Simulation summary

Formula	Symmetry	Case	Functional	Remark	Result
alpha-Al$_{2}$O$_{3}$	-	Si atom occupying an Al lattice site next to a Hf atom occupying an Al lattice site (Si$_{\mathrm{Al}}$–Hf$_{\mathrm{Al}}$), charge +1, spin 1/2, about C3 symmetry, nucleus: O with 2 Al at 1.80 to 1.81 Å and 1 Hf at 2.04 Å, 2.39 Å from the atom with the most spin, mean of 3 alike	r2SCAN on HSE06 geometries	this charge is never the stable one; in a test radical the isotropic part was over 25% off the all-electron value	¹⁷O hyperfine coupling (A$_{xx}$ + A$_{yy}$ + A$_{zz}$)/3 -70.8 MHz; ¹⁷O anisotropic hfi parameter (A∥ − a)/2 -17.2 MHz
bixbyite O$_{3}$Y$_{2}$	-	F atom occupying an O lattice site next to a Ca atom occupying an Y lattice site (F$_{\mathrm{O}}$–Ca$_{\mathrm{Y}}$), charge +1, spin 1/2, on the Y site with 6 O at a mean 2.28 Å, about C1 symmetry, nucleus: O with 4 Y at 2.22 to 2.38 Å, 2.97 Å from the atom with the most spin	r2SCAN on HSE06 geometries	in a test radical the isotropic part was over 25% off the all-electron value	¹⁷O hyperfine coupling (A$_{xx}$ + A$_{yy}$ + A$_{zz}$)/3 -11.6 MHz; ¹⁷O anisotropic hfi parameter (A∥ − a)/2 -12.3 MHz
argutite (GeO$_{2}$)	-	Fe atom occupying a Ge lattice site (Fe$_{\mathrm{Ge}}$), charge -1, spin 5/2, about D2h symmetry, nucleus: O with 3 Ge at 1.87 to 1.90 Å, 4.44 Å from the atom with the most spin, mean of 8 alike	PBEsol on HSE06 geometries	-	¹⁷O hyperfine coupling (A$_{xx}$ + A$_{yy}$ + A$_{zz}$)/3 -0.52 MHz; ¹⁷O anisotropic hfi parameter (A∥ − a)/2 -0.30 MHz; ¹⁷O quadrupole coupling constant 7.84 MHz; integrated spin magnetization in the atom's Voronoi volume 0.006 electrons
monoclinic Ga$_{2}$O$_{3}$	-	Zn atom occupying a Ga lattice site next to a Ge atom occupying a Ga lattice site (Zn$_{\mathrm{Ga}}$–Ge$_{\mathrm{Ga}}$), charge +1, spin 1/2, on the Ga site with 4 O at a mean 1.84 Å and the Ga site with 4 O at a mean 1.84 Å, about C1 symmetry, nucleus: O with 2 Ga at 1.91 to 2.03 Å and 1 Zn at 2.01 Å, with the most spin	DD-PBE0 on HSE06 geometries	-	¹⁷O hyperfine coupling (A$_{xx}$ + A$_{yy}$ + A$_{zz}$)/3 -71.1 MHz; ¹⁷O anisotropic hfi parameter (A∥ − a)/2 -114 MHz; ¹⁷O quadrupole coupling constant -10.0 MHz; integrated spin magnetization in the atom's Voronoi volume 0.730 electrons
HfSiO4	I41/amd	Co on Hf's site, charge -1, spin 2, about C2v symmetry, nucleus: O with 1 Si at 1.63 Å, 1 Co at 2.07 Å and 1 Hf at 2.23 Å, 2.07 Å from the atom with the most spin, mean of 2 alike	PBEsol on HSE06 geometries	-	¹⁷O hyperfine coupling (A$_{xx}$ + A$_{yy}$ + A$_{zz}$)/3 -21.9 MHz; ¹⁷O anisotropic hfi parameter (A∥ − a)/2 -3.20 MHz; ¹⁷O quadrupole coupling constant -3.64 MHz; integrated spin magnetization in the atom's Voronoi volume 0.126 electrons
monoclinic HfO2	-	technetium on the hafnium site, charge 0, spin 3/2, about C1 symmetry, nucleus: O with 1 Tc at 1.97 Å and 2 Hf at 2.08 to 2.09 Å, 1.97 Å from the atom with the most spin	r2SCAN on HSE06 geometries	in a test radical the isotropic part was over 25% off the all-electron value	¹⁷O hyperfine coupling (A$_{xx}$ + A$_{yy}$ + A$_{zz}$)/3 -3.57 MHz; ¹⁷O anisotropic hfi parameter (A∥ − a)/2 2.65 MHz
HfZrO4	Pc	Y on Hf's site next to interstitial H, polar orthorhombic phase, Hf and Zr in alternate (001) planes, charge -1, spin 1/2, about C1 symmetry, nucleus: O with 1 Hf at 2.10 Å, 2 Zr at 2.13 to 2.20 Å and 1 Y at 2.38 Å, 2.2 Å from the atom with the most spin	DD-PBE0 on HSE06 geometries	this charge is never the stable one	¹⁷O hyperfine coupling (A$_{xx}$ + A$_{yy}$ + A$_{zz}$)/3 -8.72 MHz; ¹⁷O anisotropic hfi parameter (A∥ − a)/2 -5.62 MHz; ¹⁷O quadrupole coupling constant 1.72 MHz; integrated spin magnetization in the atom's Voronoi volume 0.052 electrons
α-quartz SiO2	P3221	Ga on Si's site next to interstitial Li, charge +1, spin 1/2, about C1 symmetry, nucleus: O with 2 Si at 1.59 to 1.64 Å, 2.54 Å from the atom with the most spin	DD-PBE0 on HSE06 geometries	HSE06, which gave the structure, may spread the hole too far	¹⁷O hyperfine coupling (A$_{xx}$ + A$_{yy}$ + A$_{zz}$)/3 -3.59 MHz; ¹⁷O anisotropic hfi parameter (A∥ − a)/2 -7.56 MHz; ¹⁷O quadrupole coupling constant -5.35 MHz; integrated spin magnetization in the atom's Voronoi volume 0.037 electrons